Task: estimate the PW91 result for Ge₂Sc₂STe₄ (#8) (remark: doubtful: it includes the strain energy of another functional's geometry).
Answer: enthalpy of formation -0.76 eV per atom

Q: What does PET-OMat-S (machine-learned potential) give for TiPdNi₂Si₄ (#6) ((001) plane strained biaxially by -1%)?
A: The strain energy is 1.546 meV/atom and the average in-plane stress (tensile positive) is -1.690 GPa.

Task: estimate the PBE0 result for zinc-blende GaP (#216).
Answer: theoretical Eg (direct) 3.167 eV
Experiment gives GaP (F-43m) a smallest direct gap of 2.78 eV (zincblende, 300 K).

Q: What does LDA give for Zr₂GeSiO₈ (#82) (-3% [100] uniaxial strain, lateral dimensions fixed) (remark: doubtful)?
A: The CBM effective mass is 1.59 m0.

Task: estimate the revTPSS result for HfSn₂SiO₈ (#65).
Answer: enthalpy of formation -2.32 eV per atom

Task: estimate the PBE result for AgDyS₂ (#166).
Answer: theoretical band-gap energy 0.00 eV

Task: estimate the PBE result for CoMnTe₂ (#164).
Answer: net magnetization 0.73 μ_B/atom

Task: estimate the r²SCAN+D3(BJ) result for SnSSe (P-3m1) (remark: doubtful).
Answer: unit cell dimension c 12.16 Å
Experiment gives SnSSe (P-3m1) c = 6.048 Å (single crystal).

Task: estimate the r²SCAN result for SrPd2As2 (I4/mmm) (+1% biaxial strain in the (001) plane).
Answer: theoretical band-gap energy 0.00 eV
Measurements on unstrained SrPd2As2 (ThCr2Si2 type, collapsed tetragonal, I4/mmm) find a band gap of 0 eV (a metal, no gap).

Task: estimate the GFN1-xTB (tight binding) result for InAl₂As₃ (#156).
Answer: V/N 23.1 A^3/atom

Q: What does PBE give for MgMnOSe (#6) (ε_biax = +2% in the (010) plane, all other strains zero)?
A: The highest spin magnetic moment among all atomic sites is 3.936 μ_B, the strain energy is 6.194 meV/atom and the average in-plane stress (tensile positive) is 3.052 GPa.

Q: What does HSE06 give for Pb₄SSeTe₂ (#25) ((001) plane strained biaxially by +0.8%) (remark: doubtful: the step to a band edge, which was taken from another method's bands, may not hold here)?
A: The theoretical band-gap energy is 0.98 eV.